{"formula": "non-crystalline Si3N4 with areal densities of 4.3 F and 4.3 NH per square nanometre", "case": "(dimethylamino)trimethylsilane adsorbed, 1.16 nm² supercell", "xc": "transition-state theory on rev-vdW-DF2//r2SCAN+rVV10", "remark": "not checked against measurements; one patch of a glass that a learned potential made; the slab has a lower form", "Arrhenius E_des for intact molecular desorption at 250 °C [eV]": 0.59, "decadic logarithm of the molecular desorption rate constant in s⁻¹ at 150 °C": 11.0, "decadic logarithm of the molecular desorption rate constant in s⁻¹ at 250 °C": 12.4}
{"formula": "a-SiO2 with an OH site density of 4.1 sites/nm²", "case": "(cyclopentadienyl)indium adsorbed on a full inhibitor layer of (dimethylamino)trimethylsilane (bound by SiMe3(NMe2) + H* → SiC3H9* + C2H7N; 2.8 per nm²), 1.45 nm² supercell", "xc": "transition-state theory on r2SCAN+rVV10", "remark": "not checked against measurements; one patch of a glass that a learned potential made; the slab has a lower form; with estimated vibrations", "Arrhenius E_des for intact molecular desorption at 250 °C [eV]": 0.32, "log10 of the prefactor of molecular desorption in s⁻¹ at 250 °C": 16.1, "decadic logarithm of the molecular desorption rate constant in s⁻¹ at 150 °C": 12.2, "decadic logarithm of the molecular desorption rate constant in s⁻¹ at 250 °C": 13.0}